EAM (force field) predicts that CoFe (P-3m1) has a polycrystalline shear modulus in the Voigt-Reuss-Hill approximation of 68.55 GPa, a Hill-averaged Young's modulus of 183.4 GPa, a c11 of 326.7 GPa, a c12 of 137.4 GPa, a c13 of 101.0 GPa and a c33 of 360.8 GPa.
EAM (force field) predicts that Ti3Mo5 (P4/mmm) has a polycrystalline shear modulus in the Voigt-Reuss-Hill approximation of 93.46 GPa, a Hill-averaged Young's modulus of 241.7 GPa, a c11 of 313.6 GPa, a c12 of 142.8 GPa, a c13 of 140.7 GPa and a c33 of 280.5 GPa.
Stillinger-Weber (force field) gives Cd5HgS4Se2 (P3m1) a polycrystalline shear modulus in the Voigt-Reuss-Hill approximation of 34.53 GPa, a Hill-averaged Young's modulus of 86.74 GPa, a c11 of 108.0 GPa, a c12 of 37.19 GPa, a c13 of 32.76 GPa and a c33 of 111.5 GPa.
MACE-MPA-0 (machine-learned potential) predicts that Pt5Al3 (Cmmm) has a polycrystalline shear modulus in the Voigt-Reuss-Hill approximation of 73.05 GPa, a Hill-averaged Young's modulus of 196.7 GPa, a Hill-averaged Poisson ratio of 0.347, a polycrystalline longitudinal sound velocity of 4.583 km s⁻¹, a transverse elastic wave velocity in the polycrystal of 2.220 km s⁻¹ and a Debye temperature Θ_D from the average sound velocity of 302.6 K.
MACE-MPA-0 (machine-learned potential) gives NaGaAsH (P63mc) a polycrystalline shear modulus in the Voigt-Reuss-Hill approximation of 18.80 GPa, a Hill-averaged Young's modulus of 47.12 GPa, a c11 of 73.57 GPa, a c12 of 22.31 GPa, a c13 of 17.87 GPa and a c33 of 38.54 GPa.
r²SCAN+D3(BJ) gives SbSeCl (P63mc) a polycrystalline shear modulus in the Voigt-Reuss-Hill approximation of 14.02 GPa, a Hill-averaged Young's modulus of 35.59 GPa, a c11 of 63.62 GPa, a c12 of 24.20 GPa and a c13 of 13.09 GPa.
r²SCAN predicts that CsYO2 (P6_3/mmc) (at 10 GPa) has a polycrystalline shear modulus in the Voigt-Reuss-Hill approximation of 58.19 GPa, a Hill-averaged Young's modulus of 152.0 GPa, a c11 of 246.2 GPa, a c12 of 93.51 GPa and a c13 of 73.31 GPa.
PET-OMat-S (machine-learned potential) predicts that LaPtGa3 (I4mm) has a polycrystalline shear modulus in the Voigt-Reuss-Hill approximation of 32.38 GPa, a Hill-averaged Young's modulus of 86.18 GPa, a c11 of 122.5 GPa, a c12 of 51.32 GPa, a c13 of 73.22 GPa and a c33 of 127.7 GPa.
SevenNet-l3i5+D3(BJ) (machine-learned potential) gives InSnSe (R-3m) a polycrystalline shear modulus in the Voigt-Reuss-Hill approximation of 10.71 GPa, a Hill-averaged Young's modulus of 28.88 GPa, a c11 of 53.00 GPa, a c12 of 29.64 GPa, a c13 of 19.58 GPa and a c33 of 45.36 GPa.
PET-OMAD-S (machine-learned potential) gives Ag7Mg (Fmmm) a polycrystalline shear modulus in the Voigt-Reuss-Hill approximation of 38.84 GPa, a Hill-averaged Young's modulus of 103.2 GPa, a Hill-averaged Poisson ratio of 0.329, a polycrystalline longitudinal sound velocity of 3.972 km s⁻¹, a transverse elastic wave velocity in the polycrystal of 2.006 km s⁻¹ and a Debye temperature Θ_D from the average sound velocity of 261.7 K.
PET-OMat-S (machine-learned potential) predicts that Ti4PtCu3 (Pmm2) has a polycrystalline shear modulus in the Voigt-Reuss-Hill approximation of 62.27 GPa, a Hill-averaged Young's modulus of 162.0 GPa, a Hill-averaged Poisson ratio of 0.301, a polycrystalline longitudinal sound velocity of 5.189 km s⁻¹, a transverse elastic wave velocity in the polycrystal of 2.771 km s⁻¹ and a Debye temperature Θ_D from the average sound velocity of 375.6 K.
GGA-PBEsol predicts that Sr2LuAsO6 (C2/m) (on the lattice of Sr2LuSbO6) has a polycrystalline shear modulus in the Voigt-Reuss-Hill approximation of 58.93 GPa, a Hill-averaged Young's modulus of 149.3 GPa, a Hill-averaged Poisson ratio of 0.266, a polycrystalline longitudinal sound velocity of 5.415 km s⁻¹ and a transverse elastic wave velocity in the polycrystal of 3.056 km s⁻¹.
MACE-MPA-0 (machine-learned potential) predicts that Mn2Co3Al (P-3m1) has a polycrystalline shear modulus in the Voigt-Reuss-Hill approximation of 103.1 GPa, a Hill-averaged Young's modulus of 258.4 GPa, a c11 of 343.2 GPa, a c12 of 107.1 GPa, a c13 of 77.96 GPa and a c33 of 357.3 GPa.
SevenNet-0 (machine-learned potential) gives VMoNi8 (P4/m) a polycrystalline shear modulus in the Voigt-Reuss-Hill approximation of 58.61 GPa, a Hill-averaged Young's modulus of 160.1 GPa, a c11 of 261.4 GPa, a c12 of 163.6 GPa, a c13 of 177.9 GPa and a c33 of 231.4 GPa.
MACE-MPA-0 (machine-learned potential) predicts that NaCaLaBr6 (P3) has a polycrystalline shear modulus in the Voigt-Reuss-Hill approximation of 11.94 GPa, a Hill-averaged Young's modulus of 31.76 GPa, a c11 of 43.64 GPa, a c12 of 21.04 GPa, a c13 of 27.40 GPa and a c33 of 41.12 GPa.
PET-OMat-S (machine-learned potential) gives ZrRuCoGa (F-43m) a polycrystalline shear modulus in the Voigt-Reuss-Hill approximation of 79.34 GPa, a Hill-averaged Young's modulus of 207.4 GPa, a c11 of 278.6 GPa, a c12 of 129.1 GPa, a c44 of 82.57 GPa and a Hill-averaged Poisson ratio of 0.307.